Calculated properties

At the r²SCAN level, the (10-10) surface of MgYAl4 in P-3m1 (9.5 Å film) shows a WF of 3.4 eV.
According to PET-MAD-S 1.6+D3(BJ) (machine-learned potential), the TaIrZn2(110) surface in F-43m (slab thickness = 10.9 Å) has a surface energy per unit area of 2.1 J m⁻².
According to MACE-MPA-0+D3(BJ) (machine-learned potential), Sb2GeO5 in Cmc21 has a Debye temperature ΘD from the average sound velocity of 301.8 K.
At the HSE12s level, a (10-11)-oriented slab of W3Te4 (≈14 Å thick, Te → Se substitution at the outermost Te sites) shows a WF of 5.1 eV.
At the r²SCAN level, Ti3VC2 in P63/mmc (remark: doubtful: the cells may differ in a second way, such as a distortion that only some of them made, so their differences needn't come from the stated change) shows a density of electronic states g(E) within roughly 0.4 eV on either side of the Fermi level of 0.695 states/eV per atom.
According to LDA, V substituting for Nb in NbAu2 in P6/mmm (1 in 9) has a density of electronic states g(E) within roughly 0.4 eV on either side of the Fermi level of 0.459 states/eV per atom, an electron spin polarization in an energy window around EF of 9.26 % and a largest on-site spin moment of 0.741 Bohr magnetons.
At the PBEsol level, PdIn2 in Fm-3m shows a volume of 21 Å^3/atom.
According to SevenNet-l3i5+D3(BJ) (machine-learned potential), aluminum replacing silicon (site 2 of 4) in Sn2GeSi2 in P1 (1/12 substitution) has a ΔE_sub of 0.1 eV.
Measurements on CsH (Fm-3m) find a band gap of 4.4 eV (at zero pressure). At the LDA level, cesium hydride in P-6m2 shows a calculated largest energy gap near the Fermi level of 2.246 eV and a calculated E_gap (HOMO-LUMO) of 2.246 eV.
At the r²SCAN level, the ZrMoO4(110) surface in I41/amd (slab thickness = 8.8 Å) shows a largest on-site spin moment of 1.428 Bohr magnetons.
According to SevenNet-0 (machine-learned potential), RbBaRhF6 in F-43m has a VRH shear modulus G of 15.26 GPa, a VRH-averaged elastic modulus E of 40.20 GPa, an elastic stiffness c11 of 57.94 GPa, an elastic stiffness c12 of 26.09 GPa, an elastic stiffness c44 of 14.83 GPa and a VRH Poisson's ratio of 0.318.
At the SOGGA11 level, fluorine replacing oxygen in Sc3ZnO in P63/m (1/6 substitution) shows a density of electronic states g(E) within roughly 0.4 eV on either side of the Fermi level of 0.918 states/eV per atom.
According to PBEsol, a neutral calcium vacancy defect in CaZn4Al2 in I4/mmm (28-atom supercell, referenced to the pure elements) has a formation energy of 1.7 eV.
At the SevenNet-l3i5+D3(BJ) (machine-learned potential) level, Sc2TaNbO8 in Cm shows a K0 of 161 GPa.
At the RS-DDH level, Y2O2BrI in P4mm shows a calculated largest energy gap near the Fermi level of 5.174 eV and a calculated E_gap (HOMO-LUMO) of 5.174 eV.
At the BLYP level, Ti3Sn in Pm-3m shows a density of electronic states g(E) within roughly 0.4 eV on either side of the Fermi level of 1.550 states/eV per atom.